First-principles data

[RPBE//rev-vdW-DF2] the reaction RuF5* + BH2* → RuF4* + BH2F* on Ru(0001) (remark: further bonds break past the saddle): ΔE‡ from the separately adsorbed reactants = 0.46 eV
[r²SCAN+rVV10//rev-vdW-DF2] the reaction MoF6* + H* → MoF5* + HF* on Mo(110) precovered with 5.3 H per nm², 1.12 nm² cell (remark: the same calculation in rev-vdW-DF2 missed its lab check on clean surfaces' barriers; only an estimate, as no saddle converged; further bonds break past the saddle): ΔE‡ from the separately adsorbed reactants = 0.90 eV
[RPBE//rev-vdW-DF2] the reaction Rh(C2H4)2(Cp)* + O* → Rh(cyclo[CCHCHCHCH])(C2H4)2* + OH* on Rh(211): ΔE‡ from the separately adsorbed reactants = 1.76 eV
[r²SCAN+rVV10//rev-vdW-DF2] reaction Ir(hfac)(CO)2* + O* → Ir(hfac)(CO)* + CO2* on Ir(111), hfac: hexafluoroacetylacetonate (remark: the same calculation in rev-vdW-DF2 missed its lab check): ΔE‡ from the separately adsorbed reactants = 1.59 eV
[optB88-vdW//rev-vdW-DF2] step in which adsorbed NH2 and adsorbed O react to give adsorbed NH and adsorbed OH on W(110) (remark: the same calculation in rev-vdW-DF2 missed its lab check): ΔE‡ from the separately adsorbed reactants = 1.19 eV